compound	symmetry	theory	remark	energy of mixing from Al2AsSb and Ga2AsSb in the I-42d structure [meV/atom]
AlGa3As2Sb2	C2	WC	doubtful: it includes the strain energy of another functional's geometry	2.582